MS2 run on Ba2SrCu3As3 (R32) (remark: doubtful: it includes the strain energy of another functional's geometry) finished: ΔH_mix relative to SrCuAs (P-6m2) and BaCuAs (P-6m2) = 7.608 meV per atom
PBEsol+D3 run on Cu₃Sr₂BaAs₃ (R32) (remark: doubtful: it includes the strain energy of another functional's geometry) finished: ΔH_mix relative to SrCuAs (P-6m2) and BaCuAs (P-6m2) = 10.47 meV per atom